r2SCAN on HSE06 geometries gives a vacancy–F defect pair (Va_Si–F_i) in diamond cubic Si (charge 0, spin 1/2, about Cs symmetry, nucleus: Si with 3 Si at 2.32 to 2.33 Å, with the most spin) a spin-up minus spin-down electron count in the atom's Voronoi cell of 0.542 electrons.